Simulation summary

Formula, Symmetry, System, Functional, Ionization potential (IP) [eV]
zinc blende Si0.5Ge0.5(110) surface, -, "H-passivated thin film, t = 5.9 Å", LDA, 4.71
CdGeI6, P312, "sheet, 3 layers", PBE+D3(BJ), 5.97
InGaAlN3(001) surface, "P2_1, monoclinic", t_film = 9.8 Å, r²SCAN, 6.34
4H-silicon carbide(10-10) surface, -, "H-passivated thin film, t = 8.1 Å", PBE, 5.04